## amorphous SiO2 with 4.1 OH per nm², etch step (*O)3SiF + PF5(g) → (*O)2SiF2 + *OPF4 (PF5 breaking the Si-O back bond), at the Si that starts bonded to F at 1.56, O at 1.61, O at 1.62 and O at 1.63 Å, whose 1.61 Å bond breaks, 1.45 nm² cell
r2SCAN+rVV10 results
remark: one patch of a glass that a learned potential made; one site of one small amorphous model; the surface is metastable, as it has a lower form
change in the cell's outward dipole (with the products adsorbed, from the surface before the step): 0.02 e Å